Simulation summary

- ordered ZnGe0.5Si0.5N2 in Pc, -3% biaxial strain parallel to (010): HSE06@PBE calculated direct band gap 4.523 eV
- Fe2CoNi in P3m1: EAM (force field) cell volume per atom 11.3 Å3/atom
- MnCo3PbSi3 in R3: DFT-PBEsol cell volume per atom 12.6 Å3/atom
- ferroelectric orthorhombic hafnium oxide, at 5 GPa: DFT-r2SCAN direction-averaged hole mass mh (harmonic mean) 1.938 m_0
- defect chalcopyrite cadmium gallium telluride: rSCAN calculated direct band gap 1.722 eV
- Sn2CSi5 in Pm: GFN1-xTB (tight binding) cell volume per atom 20.3 Å3/atom
- ordered Cd0.5Zn0.5MoO4 in P2, +1.6% biaxial strain parallel to (100): DFT-PBEsol cell volume per atom 11.8 Å3/atom
- Nb2VN3 in P-6m2: DFT-r2SCAN (remark: doubtful: it includes the strain energy of another functional's geometry) formation energy from the elements -1.28 eV/atom